Calculated properties

When Sc7P3 (P63mc) is calculated with hybrid DFT (HSE06), the electronic density of states near the Fermi level (within about 0.4 eV) is 0.599 states/eV per atom.
When BaSrSi4 (P6/mmm, #191) (on the lattice of BaCaSi4) is calculated with HSEsol, the electronic density of states near the Fermi level (within about 0.4 eV) is 0.409 states/eV per atom.
When Cd3HfRh8 (P3m1) is calculated with DFT (LDA), the electronic density of states near the Fermi level (within about 0.4 eV) is 0.802 states/eV per atom.
We ran DFT (r2SCAN) on VCrFe4Pt18 (I4/mmm) (-2.4% biaxial strain in the (001) plane) (remark: not the ground state) and found that its electronic density of states near the Fermi level (within about 0.4 eV) is 0.777 states/eV per atom, its near-E_F spin polarization is -2.55 %, its maximum spin magnetic moment on a single atom is 3.585 μ_B, its strain energy E_s is 19.02 meV/atom and its mean biaxial stress (tension positive) is -9.108 GPa.
We ran MS-PBEl on MnIn12 (Im-3, #204) (at 3 GPa) and found that its electronic density of states near the Fermi level (within about 0.4 eV) is 0.470 states/eV per atom, its near-E_F spin polarization is -16.53 % and its maximum spin magnetic moment on a single atom is 3.905 μ_B.
When Ni3PO7 (R3m, #160) is calculated with optB88-vdW (remark: not the ground state; doubtful), the electronic density of states near the Fermi level (within about 0.4 eV) is 0.647 states/eV per atom.
We ran DFT (LDA) on BaV3O8 (C2/m, #12) (remark: doubtful: the average over energy may be far from the value at the Fermi level itself, and can even change the other way) and found that its electronic density of states near the Fermi level (within about 0.4 eV) is 0.324 states/eV per atom.
When Rh4CuZnGa2 (P4/mmm) (P4/mmm order with 67% unlike pairs) is calculated with vdW-DF-C09, the electronic density of states near the Fermi level (within about 0.4 eV) is 0.698 states/eV per atom.
When NbW3S4Se4 (P-6m2, #187) (-3% biaxial strain in the (0001) plane) is calculated with r²SCAN+rVV10, the electronic density of states near the Fermi level (within about 0.4 eV) is 0.253 states/eV per atom.
We ran WC on ScCoC (P42/mmc) (spins alternating (001) planes) and found that its electronic density of states near the Fermi level (within about 0.4 eV) is 0.675 states/eV per atom.
When PtNi3S6 (R-3, #148) (R-3 order with 50% unlike pairs) is calculated with r²SCAN+rVV10, the electronic density of states near the Fermi level (within about 0.4 eV) is 0.536 states/eV per atom and the energy difference ΔE with respect to the R3 ordered configuration is -1.402 meV/atom.
We ran rev-vdW-DF2 on Ga2AlN2Sb (P63mc, #186) (at 1 GPa) (remark: doubtful) and found that its electronic density of states near the Fermi level (within about 0.4 eV) is 0.202 states/eV per atom.
We ran DFT (r2SCAN) on Ca7Bi3O2 (I4/mmm, #139) (on the lattice of Sr7Bi3O2) and found that its electronic density of states near the Fermi level (within about 0.4 eV) is 0.492 states/eV per atom, its Voigt–Reuss–Hill shear modulus is 13.65 GPa, its polycrystalline Young's modulus (Hill) is 32.33 GPa, its second-order elastic constant C11 is 33.78 GPa, its second-order elastic constant C12 is 10.82 GPa and its second-order elastic constant C13 is 12.06 GPa.
We ran DFT (PBEsol) on U4B3C5 (Pmm2, #25) (+2.4% uniaxial strain along [100]) and found that its electronic density of states near the Fermi level (within about 0.4 eV) is 1.149 states/eV per atom, its strain energy E_s is 5.001 meV/atom and its stress along the uniaxial loading direction (positive for tension) is 5.452 GPa.
We ran DFT (r2SCAN) on CdCu7O8 (P3m1) (-1.5% biaxial strain in the (0001) plane) and found that its electronic density of states near the Fermi level (within about 0.4 eV) is 0.992 states/eV per atom, its strain energy E_s is 2.401 meV/atom and its mean biaxial stress (tension positive) is -2.168 GPa.
We ran optB86b-vdW on U2Co3Al (P63/mmc, #194) and found that its electronic density of states near the Fermi level (within about 0.4 eV) is 1.584 states/eV per atom.
When Ba4Sn2Sb5 (P2/m, #10) (on the lattice of Ba4Sn2Bi5) is calculated with HISS, the electronic density of states near the Fermi level (within about 0.4 eV) is 0.338 states/eV per atom.
When La3Ni2Sn7 (Cmmm) (-0.8% uniaxial strain along [010]) is calculated with DFT (PBEsol), the electronic density of states near the Fermi level (within about 0.4 eV) is 0.418 states/eV per atom and the stress along the uniaxial loading direction (positive for tension) is -0.985 GPa.
We ran DFT (PBEsol) on AgGaSe2 (Ama2) and found that its electronic density of states near the Fermi level (within about 0.4 eV) is 0.168 states/eV per atom and its energy difference ΔE with respect to the I-42d ordered configuration is 64.94 meV/atom.
We ran DFT (r2SCAN) on Co4NiVS8 (R3m, #160) and found that its electronic density of states near the Fermi level (within about 0.4 eV) is 0.293 states/eV per atom, its near-E_F spin polarization is -9.12 % and its maximum spin magnetic moment on a single atom is 1.871 μ_B.
We ran DFT (r2SCAN) on BaCaCu8P4 (C2/m, #12) (-0.75% biaxial strain in the (100) plane) and found that its electronic density of states near the Fermi level (within about 0.4 eV) is 0.344 states/eV per atom, its strain energy E_s is 1.043 meV/atom and its mean biaxial stress (tension positive) is -1.256 GPa.
When Pt7Ni5 (Pmm2, #25) (-2% biaxial strain in the (010) plane) is calculated with HSE12, the electronic density of states near the Fermi level (within about 0.4 eV) is 0.298 states/eV per atom, the near-E_F spin polarization is -7.62 % and the maximum spin magnetic moment on a single atom is 1.413 μ_B.
When HfPd (Pmma, #51) (on the lattice of TiPd) is calculated with OFR2, the electronic density of states near the Fermi level (within about 0.4 eV) is 0.703 states/eV per atom.
We ran DFT (r2SCAN) on Rh2Pt4In7Sn (Pm, #6) (-1.6% uniaxial strain along [100]) and found that its electronic density of states near the Fermi level (within about 0.4 eV) is 0.451 states/eV per atom, its strain energy E_s is 0.562 meV/atom and its stress along the uniaxial loading direction (positive for tension) is -0.453 GPa.
We ran DFT (r2SCAN) on La3Pt2O7 (I4/mmm, #139) and found that its electronic density of states near the Fermi level (within about 0.4 eV) is 0.116 states/eV per atom.
We ran rSCAN on NbSi (Amm2) and found that its electronic density of states near the Fermi level (within about 0.4 eV) is 0.445 states/eV per atom.
We ran DFT (LDA) on TaNb3W2Mo6 (Immm) and found that its electronic density of states near the Fermi level (within about 0.4 eV) is 0.532 states/eV per atom.
We ran BEEF-vdW on W3ZrS8 (P-6m2, #187) and found that its electronic density of states near the Fermi level (within about 0.4 eV) is 0.145 states/eV per atom.
When FeNi5Al (P4/mmm, #123) is calculated with rev-vdW-DF2 (remark: not the ground state), the electronic density of states near the Fermi level (within about 0.4 eV) is 1.185 states/eV per atom and the maximum spin magnetic moment on a single atom is 2.645 μ_B.
We ran DFT (r2SCAN) on Ta3Co4Ge2Si2 (Immm, #71) and found that its electronic density of states near the Fermi level (within about 0.4 eV) is 0.472 states/eV per atom, its Voigt–Reuss–Hill shear modulus is 125.7 GPa, its polycrystalline Young's modulus (Hill) is 319.0 GPa, its polycrystalline Poisson's ratio ν (Hill average) is 0.269, its v_L (polycrystal) is 5.952 km s⁻¹ and its transverse elastic wave velocity in the polycrystal is 3.346 km s⁻¹.
We ran DFT (LDA) on AgTiTe2 (Cm, #8) and found that its electronic density of states near the Fermi level (within about 0.4 eV) is 0.754 states/eV per atom.
We ran r²SCAN+D3(BJ) on HfZrSe2Te2 (P-3m1, #164) (-1% biaxial strain in the (0001) plane) and found that its electronic density of states near the Fermi level (within about 0.4 eV) is 0.188 states/eV per atom, its strain energy E_s is 1.983 meV/atom and its mean biaxial stress (tension positive) is -1.047 GPa.